Computed values

[mBEEF] HgZn4S2Te3 (space group R3m), (11-20) slab, 8.3 Å film: conduction band minimum below the vacuum level = 3.96 eV
[r2SCAN] MnBeTe2 (space group Cm) (remark: not the ground state): enthalpy of formation = -0.48 eV per atom
[MS-PBEl] Al5N3As2 (space group C2): enthalpy of formation = -0.79 eV per atom
[LDA] LaAl2Si2 (space group P-3m1), neutral Si vacancy, 45-atom cell: electronic DOS in a window of about ±0.4 eV centered on the Fermi energy = 0.386 states/eV per atom
[PET-OMat-S (machine-learned potential)] Ta2W3Mo2 (space group R-3m): polycrystalline shear modulus in the Voigt-Reuss-Hill approximation = 103.0 GPa, Young's modulus E in the Hill approximation = 272.2 GPa, elastic stiffness constant C11 = 387.6 GPa, elastic stiffness constant C12 = 185.1 GPa, elastic stiffness constant C13 = 190.9 GPa, elastic stiffness constant C33 = 371.6 GPa
[r2SCAN] AlB2-type vanadium diboride (space group P6/mmm), (10-11) slab, 11.7 Å film: electronic DOS in a window of about ±0.2 eV centered on the Fermi energy = 0.344 states/eV per atom
[SevenNet-l3i5 (machine-learned potential)] Ir2Ni5Ga (space group Fmmm): polycrystalline shear modulus in the Voigt-Reuss-Hill approximation = 71.22 GPa, Young's modulus E in the Hill approximation = 193.4 GPa, Hill-averaged Poisson ratio = 0.357, polycrystalline longitudinal elastic wave velocity v_l = 5.012 km/s, transverse wave speed c_T in a polycrystalline solid = 2.361 km/s, elastic-constant Debye temperature T_D = 344.1 K
[r2SCAN] IrPt3 (space group P4/nmm), (100) slab, 5.5 Å film (remark: doubtful: it includes the strain energy of another functional's geometry): surface energy = 1.92 J/m^2